DFT results

We ran SCAN on LiNO3 (space group R-3c) (+1.5% uniaxial strain along [1-100]) and found that its calculated smallest direct gap is 3.839 eV.